Calculated properties

Calculations on MgAuF$_{5}$ (space group P$\bar{1}$, no. 2) with DFT (r2SCAN) yield a shear modulus of 22 GPa and a Young's modulus of 56 GPa.
Calculations on Ba$_{3}$Pd$_{2}$As$_{3}$ (space group Cmcm, no. 63) with r²SCAN+rVV10 yield a shear modulus of 28 GPa and a Young's modulus of 72 GPa.
With DFT (r2SCAN), we obtain for YPt$_{4}$In$_{4}$ (space group P6$_{3}$/mmc, no. 194) a shear modulus of 47 GPa and a Young's modulus of 126 GPa.
Calculations on Sr$_{23}$YbZr$_{4}$O$_{32}$ (space group Cmmm, no. 65) with DFT (r2SCAN) yield a shear modulus of 59 GPa and a Young's modulus of 146 GPa.